DFT results

RbBiSn2Cl8 [P-1] by r2SCAN+rVV10 -> average QTAIM charge of Rb 0.88 e, average QTAIM charge of Bi 1.78 e, average QTAIM charge of Sn 1.34 e, average QTAIM charge of Cl -0.67 e
Ca2MgRh5Si2 [P4/mbm] by r²SCAN -> average QTAIM charge of Ca 1.35 e, average QTAIM charge of Mg 1.55 e, average QTAIM charge of Rh -1.20 e, average QTAIM charge of Si 0.87 e
Mg5Pd6Bi [Cmmm] by r²SCAN -> average QTAIM charge of Mg 1.59 e, average QTAIM charge of Pd -1.34 e, average QTAIM charge of Bi 0.07 e
TiMnRuRh [F-43m] by r²SCAN -> average QTAIM charge of Ti 1.50 e, average QTAIM charge of Mn 0.69 e, average QTAIM charge of Ru -1.03 e, average QTAIM charge of Rh -1.15 e
Ba2Mg3Sn4 [C2/m] by r²SCAN -> average QTAIM charge of Ba 1.24 e, average QTAIM charge of Mg 1.44 e, average QTAIM charge of Sn -1.70 e
scandium tungsten nitride ScWN3 [P21/m, #11] by r²SCAN -> average QTAIM charge of Sc 2.00 e, average QTAIM charge of W 2.56 e, average QTAIM charge of N -1.52 e
Y5Sb4As [I4/mmm] by r2SCAN+rVV10 -> average QTAIM charge of Y 1.75 e, average QTAIM charge of Sb -1.73 e, average QTAIM charge of As -1.86 e
calcium copper aluminum silicide Ca3CuAl3Si2 [P-62m, #189] by r²SCAN -> average QTAIM charge of Ca 1.32 e, average QTAIM charge of Cu -1.53 e, average QTAIM charge of Al 0.65 e, average QTAIM charge of Si -2.18 e
Y11Mg9Ag4 intermetallic [Cmmm, #65] by r²SCAN -> average QTAIM charge of Y 1.20 e, average QTAIM charge of Mg -0.33 e, average QTAIM charge of Ag -2.58 e
LiAgSb2Se4 [P2/m] by r²SCAN -> average QTAIM charge of Li 0.91 e, average QTAIM charge of Ag 0.40 e, average QTAIM charge of Sb 1.03 e, average QTAIM charge of Se -0.84 e
K8I3BrCl4 [R-3m] by r2SCAN+rVV10 -> average QTAIM charge of K 0.84 e, average QTAIM charge of I -0.81 e, average QTAIM charge of Br -0.85 e, average QTAIM charge of Cl -0.86 e
RuSi (ruthenium monosilicide) [P21/c, #14] by r²SCAN -> average QTAIM charge of Ru -0.70 e, average QTAIM charge of Si 0.70 e
Ag1 Al1 O8 Se2 [P-3, #147] by r²SCAN -> average QTAIM charge of Ag 0.78 e, average QTAIM charge of Al 2.62 e, average QTAIM charge of Se 3.03 e, average QTAIM charge of O -1.18 e
Ce1 H1 Te1 [P-6m2, #187] by r²SCAN -> average QTAIM charge of Ce 1.70 e, average QTAIM charge of H -0.61 e, average QTAIM charge of Te -1.09 e
PaVI6 [P-31m] by r2SCAN+U+rVV10 -> average QTAIM charge of Pa 2.06 e, average QTAIM charge of V 1.22 e, average QTAIM charge of I -0.55 e
Mg14ZrBi intermetallic [Amm2, #38] by r²SCAN -> average QTAIM charge of Mg 0.41 e, average QTAIM charge of Zr -3.44 e, average QTAIM charge of Bi -2.27 e
LiMgRhO4 [Imma] by r²SCAN -> average QTAIM charge of Li 0.91 e, average QTAIM charge of Mg 1.75 e, average QTAIM charge of Rh 1.82 e, average QTAIM charge of O -1.12 e
VRh8Ga2 intermetallic [C2/m, #12] by r²SCAN -> average QTAIM charge of V 1.30 e, average QTAIM charge of Rh -0.31 e, average QTAIM charge of Ga 0.59 e
LaNiIr intermetallic [C2/m, #12] by r²SCAN -> average QTAIM charge of La 1.38 e, average QTAIM charge of Ni -0.35 e, average QTAIM charge of Ir -1.02 e
FeIr5Al6 intermetallic [Cmmm, #65] by r²SCAN -> average QTAIM charge of Fe -1.01 e, average QTAIM charge of Ir -2.50 e, average QTAIM charge of Al 2.26 e
Ag1 Bi2 Cl1 S3 [P21/m, #11] by r²SCAN -> average QTAIM charge of Ag 0.50 e, average QTAIM charge of Bi 1.40 e, average QTAIM charge of S -0.87 e, average QTAIM charge of Cl -0.71 e
sodium iridium cadmium hydride NaIrCdH6 [F-43m, #216] by r²SCAN -> average QTAIM charge of Na 0.85 e, average QTAIM charge of Ir -0.03 e, average QTAIM charge of Cd 1.02 e, average QTAIM charge of H -0.31 e
strontium iridium germanide Sr3Ir2Ge2 [Pbcm, #57] by r²SCAN -> average QTAIM charge of Sr 1.31 e, average QTAIM charge of Ir -1.36 e, average QTAIM charge of Ge -0.60 e
C18H48Si4Sn [R3, #146] by r2SCAN+rVV10 -> average QTAIM charge of Sn -0.05 e, average QTAIM charge of Si 2.17 e, average QTAIM charge of C -0.50 e, average QTAIM charge of H 0.01 e